Simulation summary

When Hf3Co2Si3 (Cmcm) (no spin) is calculated with DFT-r2SCAN, the ρ_calc is 10.24 g/cm3, the cohesive energy E_c is 6.13 eV atom⁻¹ and the total density of states (TDOS) at E_F is 0.766 per eV per atom.

We ran r2SCAN+U+rVV10 on Rb3CoI5 (Pnma) and found that its magnetic moment per atom is 0.0 μB per atom.